Simulation summary

Crystal & System & Method & Remark & Result \\
\hline
α-cristobalite SiO2(101) surface with 4.9 single silanol groups/nm² & reaction In-O-H* + ZrCl4 → In-O-ZrCl3* + HCl (next cycle's ligand exchange; following O-H* + InMe3 → O-InMe2* + CH4 and then O-InMe2* + H2O → O-InMe(OH)* + CH4 and then O-InMe(OH)* + H2O → O-In(OH)2* + CH4; the grafted In is bonded to one O and one OH of the surface), 1.63 nm² supercell & HSE06-D3(BJ)//r²SCAN+rVV10 & r2SCAN+rVV10 missed its lab check on barriers; a lower path may exist; the starting surface has a lower form & activation energy from the adsorbed state 1.20 eV; ΔETS (vs. separated reactants) -0.87 eV; reverse barrier from the adsorbed products 0.03 eV; overall Ea (max. rise from any state to a later state, incl. desorption) 1.48 eV \\
hydrogen-terminated silicon (111) with one Si-H bond per top-layer atom & etch step (*Si)SiI3 + HI(g) → *SiH + SiI4(g) (HI breaking the last Si-Si back bond; once the site has reacted with 2 HI), 1.15 nm² surface cell & rev-vdW-DF2//r²SCAN+rVV10 & r2SCAN+rVV10 missed its lab check on barriers; a lower path may exist; other bonds change too & activation energy from the adsorbed state 1.40 eV; ΔETS vs. isolated reactants 1.12 eV; overall Ea (max. rise from any state to a later one, incl. desorption) 1.40 eV \\
hydrogen-passivated Ge(100)-2×1 surface with one hydrogen atom on each dimer atom & etch step (*Ge)2(*GeH)Ge• + CH2F2(g) → (*Ge)2(*GeH)GeF + CH2F(g) (the dangling bond taking F from CH2F2), 1.28 nm² surface cell & HSE06-D3(BJ)//r²SCAN+rVV10 & this method missed its lab check on barriers; semilocal DFT tends to lower or remove radicals' barriers & activation energy from the adsorbed state 1.48 eV; ΔETS vs. isolated reactants 1.28 eV; reverse barrier from the adsorbed products 1.05 eV; overall Ea (max. rise from any state to a later one, incl. desorption) 1.48 eV \\